DFT results

Si$_{3}$C$_{2}$Ge (P2$_{1}$, #4) | DFT (LDA) | average DOS within approximately ±0.4 eV of the Fermi level: 0.166 states/eV per atom
HfZr3CN3 (Amm2), neutral C vacancy, 32-atom cell, from the pure elements | DFT-PBEsol | formation energy: 1.75 eV
Sn$_{2}$GeSi (R3m, #160), (11-20) face, slab thickness 8.6 Å, H-passivated | DFT-HSE06 | valence band maximum below the vacuum level: 4.88 eV
lonsdaleite Si, (11-20) face, slab thickness 7.7 Å, H-passivated | DFT-PBEsol | electron affinity: 3.31 eV
CdO (Fm-3m), (001) surface, 9.4 Å film | DFT-HSE06 | valence band maximum below the vacuum level: 5.71 eV
CoNiCu2Al6 (P3m1), (11-20) surface, 6.1 Å film | DFT (LDA) | electron work function: 4.72 eV
Ni2Ga3 (P-3m1) | DFT-PBEsol | average DOS within approximately ±0.2 eV of the Fermi level: 0.295 states/eV per atom
InGaAl₄N₆ (Cm), Gaᵢ⁰ defect, supercell of 24 atoms | r2SCAN+D3(BJ) | total magnetization of the cell: 1 μ_B | highest spin magnetic moment among all atomic sites: 0.152 μ_B
Ga3AlAs4 (Cm), (010) surface, 7.9 Å film | DFT-PBE | electron affinity: 3.66 eV
AuCuSn$_{8}$ (C222, #21) | DFT-PBEsol | average DOS within approximately ±0.4 eV of the Fermi level: 0.434 states/eV per atom
Fe$_{3}$NiB$_{2}$ (Fmm2, #42), (110) face, thickness t = 5.3 Å | DFT (LDA) | average DOS within approximately ±0.2 eV of the Fermi level: 0.860 states/eV per atom | spin polarization around the Fermi energy: -28.12 % | highest spin magnetic moment among all atomic sites: 2.332 μ_B
MgCdS2 (P3m1), (11-20) surface, 8.1 Å film | PBE+D3 | valence band maximum below the vacuum level: 6.31 eV
SrCrO$_{2}$ (P4/mmm, #123), Sb$_{Cr}$ defect, 1/8 substitution | DFT-PBE | a-axis lattice constant: 4.038 Å | unit-cell edge length c: 3.463 Å | average of the 4 shortest interatomic distances from the doping site: 2.148 Å | relative change in volume per atom: 2.683 %
TiNbN$_{2}$ (I4$_{1}$/amd, #141), (001) face, thickness t = 6.4 Å | DFT-r2SCAN | average DOS within approximately ±0.2 eV of the Fermi level: 0.491 states/eV per atom
Ni3S2, (10-11) film, about 8 Å thick | DFT-PBE | a-axis lattice constant: 5.725 Å | b: 5.790 Å | ⟨d$_{NN}$⟩: 2.223 Å | vertical height h between the lowest and highest atoms: 6.163 Å
hexagonal GeO$_{2}$, (0001) face, thickness t = 9.4 Å | DFT (LDA) | valence band maximum below the vacuum level: 8.38 eV